| Compound | Symmetry | Theory | Magnetization M [Bohr magnetons per atom] |
|---|---|---|---|
| Hg<sub>3</sub>Ni<sub>3</sub>B<sub>4</sub>O<sub>12</sub> | R3 | PBE+U | 0.1 |